Simulation summary

rhombohedral Ti3MoC3N (R3m, #160); r2SCAN+SOC; DOS within ~0.2 eV of EF 0.364 states/eV per atom
cubic hafnium carbide Hf2C (Fd-3m, #227); r2SCAN meta-GGA; atomic volume 16.5 Å³/atom
monoclinic In4Ga2B2As7N (Cm, #8), far pair; DFT (PBEsol) (remark: doubtful: the reference from which the result counts may be unsound); pair interaction energy (negative = attractive) -0.240 eV
orthorhombic NbTaW7 intermetallic (Fmm2, #42); SCAN+rVV10; DOS within ~0.4 eV of EF 0.391 states/eV per atom